PBEsol ΔSCF on r2SCAN+rVV10 geometries predicts that a surface Ta atom (bonded to 3 N, and to Cl of the adsorbate; level with the adsorbate-free surface's top heavy atom; one of 5 alike) beside reacted HfCl4 (split into Cl2Hf (on Ta) and 2 × Cl (on Ta)) on bare θ-TaN(0001), ending in Ta (adsorbed at a surface density of 1.12 × 10¹⁴ per cm²) (remark: its lab check passed, but had no case like this; the surface is metastable, as it has a lower form; other products may be lower) has a tantalum 4f7/2 core-electron binding energy shift (ΔCEBE) from the same level in the substrate of -0.60 eV.